Simulation summary

interstitial H in amorphous In-Ga-Zn oxide (In:Ga:Zn = 5:1:3) (168-atom sample no. 5) was studied in HSE06 (relaxed in HSE06) (remark: a learned potential made the glass; the activation energy is too high, to judge by measurements), where its percolation threshold energy for long-range hopping above the most stable site, charge state +1 equals 1.62 eV.
Si on Al's site next to interstitial H in alpha-Al2O3 [R-3c] (charge -1, spin 1/2, about C3 symmetry, nucleus: Al with 6 O at 1.78 to 1.99 Å, 3.94 Å from the atom with the most spin, mean of 3 alike) was studied in r²SCAN on HSE06 geometries, where its quadrupole coupling constant C_Q(²⁷Al) equals -5.72 MHz and its N↑ − N↓ in the atom's Voronoi cell equals 0.002 electrons.
a pair of neutral K and Xe atoms in vacuum (lowest state found, impact parameter b = 0, vs. E_cm) was studied in scalar-relativistic MP2 (remark: not checked against measurements), where its turning-point distance for a collision energy of 1000 eV equals 0.608 angstrom and its turning-point distance for a collision energy of 3000 eV equals 0.4133 angstrom.
An interstitial H atom (H_i) in hexagonal La2O3 [P-3m1] (at the global minimum of its migration energy profile) was studied in DFT-PBEsol (remark: not checked against measurements), where its relaxation volume in charge state -1 with the Fermi level at the valence band maximum equals 2.7 Å³ and its defect relaxation volume in charge state -1 at E_F = E_CBM equals 2.4 Å³.
Within r²SCAN+rVV10, atomic iodine on the bare Cu(111) surface (1.14/nm² coverage) is found to have a minimum I-Cu distance between adsorbate I and surface Cu of 2.65 angstrom.
the reaction CH2OH* → CHOH* + H* on Al-terminated Al3Ta(110) was studied in rev-vdW-DF2, where its d(C–H) at the transition state for the bond being cleaved equals 1.68 angstrom, its abs(ν_imag) at the TS, rigid slab equals 832 cm^-1, its net Bader charge on the adsorbate in the activated complex equals -1.67 e and its ΔE_ZPE‡ for the forward reaction equals -0.18 eV.
A C atom (in C8H25HfN4; bonded to 3 H and N; one of 8 alike) of reacted Hf(NMe2)4 (turned into C8H25HfN4 (with H from the slab, on O)) on 4H-SiC(0001) with each outermost Si capped by one OH (adsorption density 1.02 nm⁻²) was studied in HSE06 ΔSCF on r²SCAN+rVV10 geometries (remark: not checked against measurements; an idealized termination; other products may be lower), where its C 1s XPS chemical shift vs. C bonded to 3 H and one N in gaseous tetrakis(dimethylamido)hafnium equals -0.45 eV.
An F atom (bonded to Si of the surface; one of 2 alike) of reacted XeF2 (split into Xe (with no bond to the surface) and 2 × F (on Si)) on Si(100)-(2×1):H with H–Si–Si–H dimers (adsorption density 0.85 nm⁻²) was studied in r²SCAN ΔSCF on r²SCAN+rVV10 geometries (remark: not checked against measurements; other products may be lower), where its F 1s core-electron binding energy shift (ΔCEBE) relative to F bound to Xe in an isolated XeF2 molecule equals -1.08 eV, its F 1s binding-energy shift excluding final-state relaxation, relative to F bound to Xe in gaseous XeF2 equals 0.16 eV and its screening term in ΔE_B(F 1s) relative to Xe-bound F in XeF2(g) equals -1.24 eV.
Within transition-state theory on rev-vdW-DF2//r²SCAN+rVV10, the reaction [C5H7O2]* + Mo(NtBu)2(NMe2)2 → NMe2* + [C5H7O2]Mo(NtBu)2(NMe2) (Mo(NtBu)2(NMe2)2 = bis(tert-butylimido)bis(dimethylamido)molybdenum) at a full inhibitor layer of acetylacetone (enol) (bound by Hacac + NH2* → C5H7O2* + NH3; 3.4 per nm²) on amorphous Si3N4 with 4.3×10¹⁴ cm⁻² NH2 and 4.3×10¹⁴ cm⁻² NH (10 Pa gas pressure, 1.16 nm² cell) (remark: not checked against measurements; crowded by its periodic images; from a constrained structure, not a true saddle; its edge-sharing tetrahedra may be unusually reactive; one patch of a glass that a learned potential made; the slab has a lower form; with estimated vibrations) is found to have an Arrhenius activation energy E_a with the adsorbed state as initial state, T = 250 °C of 5.69 eV and a log10 of the first-order rate constant for reaction of the adsorbed species, in s⁻¹, at 250 °C of -44.1.
gaseous TaClBr (name: bromochlorotantalum) was studied in binary-encounter-Bethe (BEB) theory on Hartree-Fock orbitals with an ωB97M-V threshold (remark: not checked against measurements; Hartree-Fock's electronic state may differ from DFT's; a ground state's spin is unsure), where its total ionisation cross section σ_ion for 50 eV electrons equals 12.5 Å², its total ionisation cross section σ_ion for 70 eV electrons equals 12.7 Å², its total ionisation cross section σ_ion for 100 eV electrons equals 11.9 Å², its total ionisation cross section σ_ion for 200 eV electrons equals 9.02 Å², its total ionisation cross section σ_ion for 500 eV electrons equals 5.12 Å² and its total ionisation cross section σ_ion for 1000 eV electrons equals 3.06 Å².
Within optB88-vdW//rev-vdW-DF2, nickel–CH3CH(CH3)NCHCHNC(CH3)CH3 fragment on the Ni/Si-terminated NiSi(111) surface (remark: the same calculation in rev-vdW-DF2 missed its lab check) is found to have a formation energy (reference phases: Ni(s), CH4(g), NH3(g), H2(g)) of 5.28 eV.
Substitutional P on the Ge site at the (111) intrinsic stacking fault in Ge [Fd-3m] (charge q = +1, vs. the same site in the bulk crystal) was studied in HSE06 on r²SCAN geometries (VASP) (remark: not checked against measurements), where its site energy ΔE in a hexagonal (ABA) stacking environment, 0.4 Å from the central plane of the planar defect equals -0.021 eV and its site energy ΔE in a hexagonal (ABA) stacking environment, 2.9 Å from the central plane of the planar defect equals -0.001 eV.
Within scalar-relativistic PBE0, a pair of neutral Te and Cs atoms in vacuum (lowest state found, referenced to the free atoms) (remark: not checked against measurements) is found to have an interaction energy at a separation of 0.8 Å of 803.2 eV, an interaction energy at a separation of 0.9 Å of 517.2 eV, an interaction energy at a separation of 1 Å of 338.1 eV, an interaction energy at a separation of 1.1 Å of 227.6 eV, an interaction energy at a separation of 1.2 Å of 157.2 eV and an interaction energy at a separation of 1.3 Å of 110.6 eV.
Within PBE0-D3(BJ), the gas-phase reaction Co(CO)2(NO)(py) → Co(CO)(NO)(py) + CO (py: pyridine) (remark: this method missed its lab check; the functionals disagree widely) is found to have a bond dissociation energy at 298 K (as an enthalpy) of 125.6 kJ mol⁻¹ and a reaction entropy at 298 K and 1 bar of 159 J/(mol K).
Within RPBE ΔSCF on r²SCAN+rVV10 geometries, a Si atom (in C4H12NSi; bonded to 2 H and N, and to Co of the surface) of reacted SiH3(NEt2) (split into C4H12NSi (on Co and Si) and H (on Co and Si)) on CoSi2(111) without adsorbates, its outer trilayer consisting of one Co plane between two Si planes (adsorption density 0.91 nm⁻²) (remark: not checked against measurements; other products may be lower) is found to have a core-level Si 2p3/2 binding-energy shift (relative to Si bonded to 3 H and N in gaseous SiH3(NEt2), after adding the adsorbate-free surface's work function) of -1.25 eV.
H* + Ti(CH3)F3* → CH4* + TiF3* on Al-terminated Al3Ti(110) was studied in rev-vdW-DF2 (remark: this method missed its lab check), where its activation energy E_a (reference: reactants adsorbed separately) equals 0.92 eV.
An O atom (of a hydroxyl; neighbours Zn at 1.99 Å (which has 4 O), In at 2.17 Å (6 O), In at 2.45 Å (6 O); H at 1.006 Å; 1.01 Å from the defect) at interstitial H (charge -1; as a hydroxyl; nearest metals Ga at 2.5 Å, Zn at 2.6 Å, Zn at 2.7 Å, In at 2.7 Å and Zn at 2.8 Å) in amorphous InGaZnO4 (cooled at 270 K/ps) was studied in HSE06 on r²SCAN geometries (remark: such values missed their lab check; a learned potential made the glass; it may ionize in a larger cell; metals trap two of the electrons, and in HSE06 such forms are almost never as stable as charge +1; includes a lasting rearrangement of the glass), where its ¹⁷O quadrupole coupling C_Q (eQV_zz/h) equals -3.95 MHz and its η (EFG) equals 0.53.
Within PBEsol on rescaled r²SCAN geometries, an interstitial H atom (H_i) in Mo [Im-3m] (p(H2) = 1 bar, compound formation neglected) is found to have a common logarithm of the equilibrium H-to-host atom ratio in solid solution at 100 °C of -10.0, a common logarithm of the equilibrium H-to-host atom ratio in solid solution at 400 °C of -6.8 and a common logarithm of the equilibrium H-to-host atom ratio in solid solution at 800 °C of -5.4.
Within B2GP-PLYP-D3(BJ)//ωB97X-D3(BJ), the gas-phase dissociation TiCl3(OEt) → TiCl2(OEt) + Cl (remark: not checked against measurements) is found to have a bond dissociation energy (BDE) at 0 K of 4.16 eV.
Within ωB97M-V//r²SCAN+rVV10, the reaction Zr(Me2amd)* + F* + H(Me2amd)(g) → Zr(Me2amd)2* + HF(g) (Me2amd = N,N'-dimethylacetamidinate) at a top Zr atom (originally bonded to 6 F) on β-ZrF4(100) surface (1.54 nm² slab cell) (remark: not checked against measurements; a state may be metastable) is found to have a reaction energy of the ligand's uptake of 0.26 eV.
H2O adsorbed on a full inhibitor layer of acetic acid (bound by AcOH + OH* → C2H3O2* + H2O; 5.7 per nm²) on model of the native oxide film on cobalt, wurtzite CoO(0001) with bridging OH at a surface density of 5.7 nm⁻² (in-plane cell area 1.40 nm²) was studied in HSE06-D3(BJ)//r²SCAN+rVV10 (remark: r2SCAN+rVV10 missed its lab check on layers' densities and losses), where its molecular adsorption energy (negative if bound) equals -0.57 eV.
a single Rh adatom at an A step (with a square microfacet), with Mg in every second site of its edge, of Rh(111) was studied in transition-state theory on RPBE with PBEsol's prefactor (remark: the same calculation in r2SCAN+rVV10 missed its lab check on barriers; the adatom is metastable, as it's lower once it enters or rearranges the surface; the added element's arrangement is assumed), where its jump rate per path parallel to the step at its foot, 25 °C equals 0.71 s⁻¹, its jump rate per path parallel to the step at its foot, 100 °C equals 260 s⁻¹, its jump rate per path parallel to the step at its foot, 250 °C equals 210000 s⁻¹ and its jump rate per path parallel to the step at its foot, 400 °C equals 9e+06 s⁻¹.
Within r²SCAN+rVV10//rev-vdW-DF2, O* + HI* → I* + OH* on W(110) (remark: not checked against measurements) is found to have a reaction energy for separately adsorbed reactants and products of -1.25 eV.
Si(OSiH3)2(OH)–OSiH3 + H2O (aqueous Si–O cleavage assisted by HF, SiO2 cluster model) (3 extra explicit H2O, [etchant] = 1 M, associative pathway) was studied in ωB97M-V/SMD//B3LYP-D4 (remark: this method missed its lab check), where its contribution of the gas-phase electronic energy to Δ‡G at T = 25 °C equals 40.2 kJ mol⁻¹, its implicit solvation contribution to the free energy barrier at 25 °C equals -20.6 kJ mol⁻¹, its ZPE correction to the activation free energy at 25 °C equals 2.3 kJ mol⁻¹, its ΔH_therm contribution to ΔG‡(25 °C) equals -5.7 kJ mol⁻¹ and its −TΔS contribution to ΔG‡ at 25 °C equals 71.0 kJ mol⁻¹.